Calculated properties

r2SCAN predicts that the Y-Mg-Pt compound Y<sub>3</sub>Mg<sub>7</sub>Pt<sub>4</sub> (No. 12) has a real part of the dielectric constant at a wavelength of 633 nm of -11 and an optical dielectric constant (imaginary part, 633 nm) of 15. r2SCAN gives zirconium aluminum nitride (Zr<sub>3</sub>Al<sub>3</sub>N) (No. 227) a real part of the dielectric constant at a wavelength of 633 nm of 5.8 and an optical dielectric constant (imaginary part, 633 nm) of 16. r2SCAN predicts that calcium scandium gallium oxide (Ca<sub>2</sub>ScGaO) (No. 123) has a real part of the dielectric constant at a wavelength of 633 nm of 0.65 and an optical dielectric constant (imaginary part, 633 nm) of 21. r²SCAN+rVV10 gives CaPtBi (F-43m) a real part of the dielectric constant at a wavelength of 633 nm of 2.5 and an optical dielectric constant (imaginary part, 633 nm) of 5.8. r2SCAN predicts that the Nd-Pt compound Nd<sub>7</sub>Pt<sub>3</sub> (No. 186) has a real part of the dielectric constant at a wavelength of 633 nm of -6.4 and an optical dielectric constant (imaginary part, 633 nm) of 18. r2SCAN gives the Ir-Pt compound Ir<sub>4</sub>Pt (No. 71) a real part of the dielectric constant at a wavelength of 633 nm of -24 and an optical dielectric constant (imaginary part, 633 nm) of 33. r2SCAN gives tantalum platinum antimonide (Ta<sub>6</sub>PtSb) (No. 200) a real part of the dielectric constant at a wavelength of 633 nm of 0.68 and an optical dielectric constant (imaginary part, 633 nm) of 39. r2SCAN gives Hf2MnPd (Fm-3m) a real part of the dielectric constant at a wavelength of 633 nm of -2.6 and an optical dielectric constant (imaginary part, 633 nm) of 20. r2SCAN predicts that the Y-Ag-Au compound YAgAu<sub>2</sub> (No. 225) has a real part of the dielectric constant at a wavelength of 633 nm of -15 and an optical dielectric constant (imaginary part, 633 nm) of 7.1. r2SCAN predicts that the Sr-Pt-Ga compound SrPtGa<sub>4</sub> (No. 63) has a real part of the dielectric constant at a wavelength of 633 nm of -12 and an optical dielectric constant (imaginary part, 633 nm) of 23. r2SCAN predicts that titanium niobium tin nitride (Ti<sub>3</sub>NbSn<sub>2</sub>N<sub>2</sub>) (No. 156) has a real part of the dielectric constant at a wavelength of 633 nm of -2.7 and an optical dielectric constant (imaginary part, 633 nm) of 17. r2SCAN gives the La-Pd-Au-Ga compound La<sub>2</sub>PdAu<sub>3</sub>Ga<sub>4</sub> (No. 115) a real part of the dielectric constant at a wavelength of 633 nm of -5.5 and an optical dielectric constant (imaginary part, 633 nm) of 17. r2SCAN gives lanthanum scandium tin oxide (La<sub>2</sub>Sc<sub>2</sub>Sn<sub>2</sub>O) (No. 139) a real part of the dielectric constant at a wavelength of 633 nm of 2.7 and an optical dielectric constant (imaginary part, 633 nm) of 15. r2SCAN predicts that the La-Pd-Cu-Zn compound La<sub>2</sub>Pd<sub>3</sub>CuZn<sub>4</sub> (No. 115) has a real part of the dielectric constant at a wavelength of 633 nm of -7.7 and an optical dielectric constant (imaginary part, 633 nm) of 14. r2SCAN gives barium yttrium cobalt phosphide (BaYCo<sub>4</sub>P<sub>4</sub>) (No. 123) a real part of the dielectric constant at a wavelength of 633 nm of 1.6 and an optical dielectric constant (imaginary part, 633 nm) of 12. r2SCAN gives Ti3Ni7P4 (C2/m) a real part of the dielectric constant at a wavelength of 633 nm of 3.1 and an optical dielectric constant (imaginary part, 633 nm) of 24.